* aqueous [NiF(OH)(H2O)4], octahedral, triplet: B3LYP-D4/C-PCM with no outer waters bond length d(Ni-F) 1.979 angstrom, Ni–O(hydroxide) bond distance 1.985 angstrom, shortest Ni–O(water) distance 2.147 angstrom, longest Ni–OH2 bond length 2.156 angstrom